CaInGe [No. 189] was studied in r2SCAN, where its ΔHf equals -0.5 eV atom⁻¹.

MnPtS2 [No. 12] was studied in PET-OMat-S (machine-learned potential), where its ΔHf equals -0.4 eV atom⁻¹.

Ta3Mo2CrN6 [No. 156] was studied in MACE-MPA-0 (machine-learned potential), where its ΔHf equals -0.7 eV atom⁻¹.

Within LDA, Ni7Al2Sn2 [No. 187] (remark: doubtful: it includes the strain energy of another functional's geometry) is found to have a ΔHf of -0.3 eV atom⁻¹.

LuFeBC [No. 99] was studied in PBEsol, where its ΔHf equals -0.2 eV atom⁻¹.

Within MACE-MPA-0 (machine-learned potential), BeMg2S2Se [No. 156] is found to have a ΔHf of -1.1 eV atom⁻¹.

AgOsCa2O6 [No. 225] was studied in PBE, where its ΔHf equals -1.4 eV atom⁻¹.

BiNbTe4 [No. 187] was studied in PET-OMat-S (machine-learned potential) (remark: doubtful: it includes the strain energy of another functional's geometry), where its ΔHf equals -0.1 eV atom⁻¹.